DFT results

Task: estimate the r2SCAN+rVV10 result for FeZn15Sn16Sb16As16 (space group P1) (element: Fe).
Answer: maximum isomer shift difference Δδ between ⁵⁷Fe sites 0.00 mm/s and iron-57 quadrupolar splitting (QS) 1.99 mm/s